With DD-PBE0 on HSE06 geometries, we obtain for a tantalum interstitial in α-Al2O3 (charge -1, spin 1, about C1 symmetry, nucleus: Al with 6 O at 1.82 to 1.98 Å, 5.03 Å from the atom with the most spin) (remark: this charge is never the stable one; the ground state is unsure; the isotropic part lacks core polarization) an a_iso(²⁷Al) of 9.28 MHz and a ²⁷Al dipolar hyperfine coupling b (A∥ = a_iso + 2b) of 0.63 MHz.

Calculations on Be on Al's site in wurtzite AlN (P63mc) (charge 0, spin 1/2, about C3v symmetry, nucleus: Al with 4 N at 1.88 to 1.91 Å, 3.75 Å from the atom with the most spin, mean of 6 alike) with DD-PBE0 on HSE06 geometries (remark: the isotropic part lacks core polarization) yield an a_iso(²⁷Al) of -0.87 MHz and a ²⁷Al dipolar hyperfine coupling b (A∥ = a_iso + 2b) of 0.35 MHz.

With r2SCAN on HSE06 geometries, we obtain for a complex of an aluminum atom occupying an indium lattice site and an aluminum atom occupying an indium lattice site in cubic In2O3 (charge +1, spin 1/2, on the In site with 6 O at a mean 2.18 Å and the In site with 6 O at a mean 2.19 Å, about C1 symmetry, nucleus: Al with 5 O at 1.84 to 1.95 Å, part of the defect, 2.85 Å from the atom with the most spin) (remark: the isotropic part lacks core polarization) an a_iso(²⁷Al) of -2.73 MHz and a ²⁷Al dipolar hyperfine coupling b (A∥ = a_iso + 2b) of 0.45 MHz.

With DD-PBE0 on HSE06 geometries, we obtain for Al on Hf's site next to Si on Hf's site in monoclinic HfO2 (P21/c) (charge 0, spin 1/2, about C1 symmetry, nucleus: Al with 6 O at 1.86 to 2.01 Å, part of the defect, 4.95 Å from the atom with the most spin) (remark: a lower, rearranged state exists; the isotropic part lacks core polarization) an a_iso(²⁷Al) of 0.12 MHz and a ²⁷Al dipolar hyperfine coupling b (A∥ = a_iso + 2b) of 0.31 MHz.